GGA-PBEsol predicts that Sc2AlGaO6 in R3 has a calculated E_gap of 4.44 eV.
rev-vdW-DF2 gives a sheet of GeSb2Se4 (two monolayers in the same orientation, selenium above selenium) (remark: doubtful) a work function of 4.72 eV.